Simulation summary

According to RPBE at r2SCAN's lattice, the N_i–C_i complex in diamond cubic elemental silicon in Fd-3m (charge -1, Cs symmetry, local vibrational mode: the 2nd highest of 6) has a harmonic vibrational frequency (64-site supercell, single k-point) of 995 cm-1.

According to r2SCAN+rVV10, the band of the C-C stretch of CH bonded to two C (mixed with the bend of CH bonded to two C; the highest in wavenumber of 4 such; 2 modes per cell) at the reacting site after the step O-H* + SiPh(OMe)3 → O-SiPh(OMe)2* + MeOH on amorphous SiO2 with 4.1 OH per nm² (1.5 nm² cell) (remark: such values missed their lab check in r2SCAN+rVV10; one small patch, and a learned potential made the glass; the product may have lower forms) has an intensity-weighted mean harmonic frequency of 1622 cm-1 and a harmonic frequency of the deuterated isotopologue (D replacing H) of 1583 cm-1.